hydrogen-terminated germanium (110) with one Ge-H bond per top-layer atom, etch step (*Ge)(*GeH)GeF2 + HF(g) + H2O(g) → (*Ge)GeF3 + *GeH2 + H2O(g) (HF breaking the Ge-Ge chain bond, with H2O as the proton's relay; once the site has reacted with 1 HF), supercell cross-section 1.36 nm²
functional: HSE06-D3(BJ)//r2SCAN+rVV10 with a ωB97M-V cluster correction
remark: not checked against measurements
E_coads (both molecules before reaction, negative when bound): -0.82 eV
overall reaction energy (isolated reactants to isolated products): 0.04 eV
ΔE_rxn from isolated reactants to adsorbed products (before desorption): -0.21 eV
desorption energy E_des of the volatile product: 0.24 eV

α-cristobalite SiO2(101) slab terminated by 4.9 single Si–OH groups per nm² of surface, etch step (*NH)SiF3 + HF(g) + H2O(g) → *NH2 + H2O(g) + SiF4(g) (HF breaking the last Si-N back bond, with H2O as the proton's relay), supercell cross-section 1.63 nm²
functional: HSE06-D3(BJ)//r2SCAN+rVV10 with a CCSD(T) cluster correction
remark: not checked against measurements
E_coads (both molecules before reaction, negative when bound): -1.17 eV
overall reaction energy (isolated reactants to isolated products): -0.62 eV
ΔE_rxn from isolated reactants to adsorbed products (before desorption): -1.30 eV
total desorption energy of the two gaseous products: 0.68 eV

hydrogen-terminated silicon (110) with one Si-H bond per top-layer atom, etch step (*Si)(*SiH)SiF2 + HF(g) + H2O(g) → (*SiH)SiF3 + *SiH + H2O(g) (HF breaking the Si-Si back bond, with H2O as the proton's relay; once the site has reacted with 1 HF), supercell cross-section 1.25 nm²
functional: RPBE//r2SCAN+rVV10
remark: not checked against measurements
E_coads (both molecules before reaction, negative when bound): -0.39 eV
overall reaction energy (isolated reactants to isolated products): -1.86 eV
ΔE_rxn from isolated reactants to adsorbed products (before desorption): -1.45 eV
desorption energy E_des of the volatile product: -0.41 eV